First-principles data

crystal	space group	system	functional	remark	result
h-YInO3 (21-30) surface	-	top layer a half layer of O, then 0.5 In (out of YInO), a half layer of O, YIn0.5O2 (out of YInO3) and YInO3, from the bulk band edges	HSE06 hybrid DFT	-	E_vac − E_CBM 2.93 eV
double perovskite La2CoPtO6	-	-	r2SCAN+U	-	nearest-neighbour bond length d(Pt–O) 2.03 Å; nearest-neighbour bond length d(Co–O) 2.06 Å; nearest-neighbour bond length d(La–O) 2.40 Å
YPt3P	P4mm	-	r2SCAN meta-GGA	-	ΔE_f -1.11 eV per atom
Ba3SrCa2Te6 (barium strontium calcium telluride)	C2/m	(512) face, top layer BaSrTe2 (out of Ba3SrCa2Te6), then Ba2SrCaTe4 (out of Ba3SrCa2Te6) and Ba3SrCa2Te6, from the bulk band edges	r2SCAN+rVV10	-	E_vac − E_CBM 2.64 eV
2H-WSe2	P6_3/mmc	point defect Sn_W	DD-RSH-CAM	-	(0/+) CTL above the VBM 0.08 eV; (0/+) CTL below the CBM 1.44 eV; (-/0) CTL above the VBM 0.61 eV; (-/0) CTL below the CBM 0.90 eV; (2-/-) CTL above the VBM 1.17 eV; (2-/-) CTL below the CBM 0.34 eV
PbTiO3	C2/c	N on O's site, site 8f at 0.1 0.44 0.92	r2SCAN with HSE06 band edges	-	(2+/3+) CTL above the VBM 0.97 eV; (2+/3+) CTL below the CBM 2.88 eV
Mo2C	Pbcn	dilute Ru solute	r2SCAN meta-GGA	it replaces Mo; with a chemical potential of -0.08 eV for the replaced atom	enthalpy of dissolution of the solute from its elemental form 0.74 eV
ordered Cd0.8Zn0.2Se	R3m	point defect Fe_Zn	r2SCAN+rVV10 with HSE06 band edges	-	PL FWHM (300 K, electron capture, initial charge +1) 0.27 eV
TiS2 (titanium sulfide)	R-3m	point defect Gd_Ti, under the most favorable growth conditions for the defect	r2SCAN+rVV10 with HSE06 band edges	further charges may be stable	E_f(q = +1, E_F = E_VBM) 2.59 eV; E_f(q = -1, E_F = E_VBM) 1.94 eV
alumotantite (AlTaO4)	-	point defect Ta_i	r2SCAN with HSE06 band edges	further charges may be stable	(3+/5+) CTL above the VBM 3.77 eV; (3+/5+) CTL below the CBM 1.19 eV; (+/3+) CTL above the VBM 3.84 eV; (+/3+) CTL below the CBM 1.12 eV; (0/+) CTL above the VBM 4.00 eV; (0/+) CTL below the CBM 0.96 eV
Y3AgO6 (yttrium silver oxide)	P-1	(01-1) face, top layer a half layer of AgO2, then Y	r2SCAN meta-GGA	-	occupied surface-state energy relative to the VBM 0.28 eV; E_CBM − E_SS (lowest unoccupied surface state) 0.19 eV; azimuthally averaged tensile surface stress 0.7 N/m
Sc2S3 (scandium sulfide)	Fddd	point defect Zr_Sc, Wyckoff site 16g, x = 0.12, y = 0.12, z = 0.04	HSE06 hybrid DFT	further charges may be stable	(0/+) CTL above the VBM 1.97 eV; (0/+) CTL below the CBM 0.02 eV
K4Mo2O6S2·3H2O (10-1) surface	C2/c	top layer K, then S	r2SCAN meta-GGA	-	Δz of surface K (positive away from the slab center) -0.69 Å
Mg3N2 (magnesium nitride)	Ia-3	point defect P_N, crystallographic site 8a located at 0, 0, 0	DD-RSH-CAM	-	(+/2+) CTL above the VBM 0.35 eV; (+/2+) CTL below the CBM 3.00 eV; (0/+) CTL above the VBM 0.93 eV; (0/+) CTL below the CBM 2.42 eV
SrLuCuS3 (strontium lutetium copper sulfide)	Cmcm	point defect La_Sr, under the most favorable growth conditions for the defect	r2SCAN with HSE06 band edges	-	formation energy (E_F = E_g/2) 0.07 eV
Ba3SnTeS4	Cmcm	point defect La_Ba, Wyckoff 4c, x = 0, y = 0.05, z = 0.25	r2SCAN+rVV10 with HSE06 band edges	-	(-/+) CTL above the VBM 1.77 eV; (-/+) CTL below the CBM 0.98 eV